{"formula": "Au(111) bonded to Pb-ended PbTiO₃(100)", "xc": "r2SCAN+rVV10", "spacing [Å]": 2.88}
{"formula": "film of CaFe2O4-type SrY₂O₄(100) on TiO₂(110) (P4₂/mnm)", "xc": "r2SCAN+rVV10 with HSE06 band edges", "valence offset (film less substrate) [eV]": 0.634, "conduction offset (film less substrate) [eV]": 2.56}
{"formula": "film of cubic SrF₂(111) on cubic CdS(111)B, fit 3", "xc": "r2SCAN+rVV10 with HSE06 band edges", "valence offset (film less substrate) [eV]": -3.99, "conduction offset (film less substrate) [eV]": 2.97}
{"formula": "Al(111) bonded to AlF₃(01−12)", "xc": "r2SCAN+rVV10", "spacing [Å]": 1.78}
{"formula": "Fm-3m KBr(110) on Pbam Ca2SnO4(101)", "xc": "r2SCAN+rVV10 with HSE06 band edges", "valence offset (film less substrate) [eV]": -0.240, "conduction offset (film less substrate) [eV]": 0.801}
{"formula": "marcasite-type CuSe₂(101) on top of tetragonal SnF₄(001)", "xc": "r2SCAN+rVV10", "shortest distance across [Å]": 2.90, "interface dipole [eV]": -1.72}
{"formula": "Pt3Sn(111) on SrO-ended SrTiO3(001) (cubic perovskite structure)", "xc": "r2SCAN+rVV10", "remark": "this method failed a lab check: a work of adhesion's change between two substrates", "work of separation [J/m²]": 1.06, "work of adhesion (at most twice the metal's surface energy) [J/m²]": 1.06, "contact angle [degrees]": 112}
{"formula": "Fm-3m Pt(111) on P6/mmm ScB2(0001)", "xc": "r2SCAN+rVV10", "work of separation [J/m²]": 5.64, "shortest distance across [Å]": 2.52, "contact potential [eV]": 1.82}
{"formula": "K2BaCaNb2O8", "sg": "P-3m1", "xc": "r2SCAN", "strain at the best match to 4H-SiC(0001) that keeps its symmetry [%]": 1.8, "smallest cell that fits 4H-SiC(0001) within 2% [Å²]": 33, "strain at the best simple match to 4H-SiC(0001) that keeps its symmetry [%]": 1.8, "strain at the best simple match to 4H-SiC(0001) [%]": 1.8}
{"formula": "Ti₆AgIn", "sg": "P4/mmm", "xc": "r2SCAN", "energy of formation [eV per atom]": -0.05}
{"formula": "Fm-3m KCl(100) on Pa-3 MgSe2(100)", "xc": "r2SCAN+rVV10 with HSE06 band edges", "valence offset (film less substrate) [eV]": -2.40, "conduction offset (film less substrate) [eV]": 1.53}
{"formula": "film of cubic BaZrO₃(110) on cubic Y₃Al₅O₁₂(110)", "xc": "r2SCAN+rVV10 with HSE06 band edges", "valence offset (film less substrate) [eV]": 0.450, "conduction offset (film less substrate) [eV]": -1.12}